Calculated properties

Task: estimate the PET-OMat-S (machine-learned potential) result for a (100) slab of Pd2PtSn2 (Cmc2_1) (slab thickness = 6.5 Å).
Answer: E_surf 1.0 J m⁻²

Task: estimate the DFT-HSE06 result for a (10-10) slab of TiCu2 (P6/mmm) (slab thickness = 7.3 Å) (remark: doubtful: it includes the strain energy of another functional's geometry).
Answer: E_surf 2.1 J m⁻²

Q: What does PET-MAD-S 1.6 (machine-learned potential) give for a (110) slab of AuSnSb2 (I-42d) (slab thickness = 9.0 Å)?
A: The E_surf is 0.4 J m⁻².

Task: estimate the rigid-ion Morse (force field) result for a (100) slab of Sr2ZrTiO6 (I4/m) (slab thickness = 5.6 Å).
Answer: E_surf 1.5 J m⁻²

Task: estimate the DFT-HSE06 result for a (110) slab of ScAg8Zn2 (C2/m) (slab thickness = 4.0 Å) (remark: doubtful: it includes the strain energy of another functional's geometry).
Answer: E_surf 1.1 J m⁻²

Task: estimate the DFT-r2SCAN result for a (001) slab of LaYGe3 (Cmcm) (slab thickness = 4.0 Å).
Answer: E_surf 1.0 J m⁻²

Task: estimate the optB88-vdW result for a (010) slab of Sr3Mg2Al4 (C2/m) (slab thickness = 4.8 Å) (remark: doubtful: it includes the strain energy of another functional's geometry).
Answer: E_surf 0.7 J m⁻²

Q: What does DFT-r2SCAN give for the (11-20) surface of KIrS2 (P-3m1) (11.0 Å film)?
A: The E_surf is 0.9 J m⁻².

Q: What does DFT-r2SCAN give for a (0001) slab of Tb2O3 (P-3m1) (slab thickness = 17.3 Å) (remark: doubtful: the cell isn't fully relaxed)?
A: The E_surf is 2.1 J m⁻².

Task: estimate the DFT-HSE06 result for a (100) slab of PdAu3In2 (C2/m) (slab thickness = 12.0 Å) (remark: doubtful: it includes the strain energy of another functional's geometry).
Answer: E_surf 1.0 J m⁻²

Task: estimate the PET-OMAD-S (machine-learned potential) result for a (110) slab of Na3BrI2 (I4/mmm) (slab thickness = 9.4 Å).
Answer: E_surf 0.1 J m⁻²

Q: What does DFT-PBEsol give for the (110) surface of TiTaWRu (P4mm) (13.3 Å film)?
A: The E_surf is 3.0 J m⁻².

Task: estimate the SevenNet-l3i5 (machine-learned potential) result for the (110) surface of Au4Ag (C2/m) (6.9 Å film) (remark: doubtful).
Answer: E_surf 0.9 J m⁻²

Q: What does DFT-HSE06 give for a (110) slab of IrNi4 (I4/m) (slab thickness = 11.9 Å) (remark: doubtful: it includes the strain energy of another functional's geometry)?
A: The E_surf is 1.6 J m⁻².

Q: What does DFT-PBEsol give for the (010) surface of La6SbTe3S2 (C2/m) (19.6 Å film)?
A: The E_surf is 0.9 J m⁻².

Task: estimate the DFT-r2SCAN result for a (100) slab of UBC (Cmcm) (slab thickness = 5.4 Å).
Answer: E_surf 2.9 J m⁻²

Q: What does DFT-HSE06 give for a (100) slab of BaPdSn3 (I4mm) (slab thickness = 9.8 Å) (remark: doubtful: it includes the strain energy of another functional's geometry)?
A: The E_surf is 0.6 J m⁻².

Task: estimate the optB88-vdW result for a (101) slab of TaNbC2 (I4_1/amd) (slab thickness = 4.0 Å) (remark: doubtful: it includes the strain energy of another functional's geometry).
Answer: E_surf 2.6 J m⁻²

Task: estimate the HSE12s result for a (100) slab of HfTaC2 (P4/nmm) (slab thickness = 9.6 Å) (remark: doubtful: it includes the strain energy of another functional's geometry).
Answer: E_surf 3.8 J m⁻²

Task: estimate the HSEsol result for a (001) slab of LaNiCu2 (P-1) (slab thickness = 12.0 Å) (remark: doubtful: it includes the strain energy of another functional's geometry).
Answer: E_surf 1.3 J m⁻²

Q: What does r²SCAN+rVV10 give for the (110) surface of Sc3BC3 (P4/mmm) (7.0 Å film)?
A: The E_surf is 1.5 J m⁻².

Q: What does DFT-PBEsol give for a (100) slab of RbGdTe4 (P4/nbm) (slab thickness = 10.1 Å)?
A: The E_surf is 0.4 J m⁻².

Q: What does r²SCAN+D3(BJ)-ATM give for a (100) slab of Ca2BiF (P2_1/c) (slab thickness = 8.8 Å)?
A: The E_surf is 0.6 J m⁻².

Q: What does rev-vdW-DF2 give for a (001) slab of Au4Ag3In2 (C2/m) (slab thickness = 8.4 Å) (remark: doubtful: it includes the strain energy of another functional's geometry)?
A: The E_surf is 1.1 J m⁻².

Task: estimate the DFT-PBEsol result for the (100) surface of Cd2ZnTe3 (C2) (20.2 Å film).
Answer: E_surf 0.3 J m⁻²

Task: estimate the DFT-r2SCAN result for a (10-10) slab of Ti3Co2Ga3 (P-62m) (slab thickness = 17.1 Å).
Answer: E_surf 2.5 J m⁻²

Task: estimate the DFT-HSE06 result for the (100) surface of Ni2AuGa (Pmma) (8.9 Å film) (remark: doubtful: it includes the strain energy of another functional's geometry).
Answer: E_surf 1.6 J m⁻²

Q: What does DFT-r2SCAN give for the (11-20) surface of ZnGeN2 (R3m) (4.8 Å film)?
A: The E_surf is 1.5 J m⁻².

Q: What does vdW-DF2 give for a (100) slab of Ti2Pd3 (Cmcm) (slab thickness = 14.1 Å) (remark: doubtful: it includes the strain energy of another functional's geometry)?
A: The E_surf is 1.1 J m⁻².

Task: estimate the LDA+SOC result for the (11-20) surface of BeHgS2 (R3m) (3.7 Å film) (remark: doubtful: it includes the strain energy of another functional's geometry).
Answer: E_surf 0.3 J m⁻²

Q: What does r²SCAN+D3(BJ)-ATM give for a (110) slab of MgZrPd2 (Fm-3m) (slab thickness = 6.9 Å)?
A: The E_surf is 1.6 J m⁻².

Q: What does DFT-HSE06 give for a (010) slab of SrZnSn2 (P2_1/m) (slab thickness = 6.8 Å) (remark: doubtful: it includes the strain energy of another functional's geometry)?
A: The E_surf is 0.6 J m⁻².